Calculated properties

low-cristobalite SiO2(101) (single-silanol coverage: 4.9 nm⁻²), band of the Si-O stretch of O bonded to Hf and Si (mixed with the Hf-O stretch of O bonded to Hf and Si; one mode per cell) at the reacting site after the step O-Hf(NEtMe)(OH)2* + H2O → O-Hf(OH)3* + HNEtMe (earlier: Hf(NEtMe)4 binds at O-H and loses NEtMe as HNEtMe, then H2O replaces the grafted group's NEtMe with OH, releasing HNEtMe (twice)), cell covering 1.6 square nanometres; GGA-PBEsol (remark: the product may have lower forms); mean length of the stretching bonds: 1.619 Å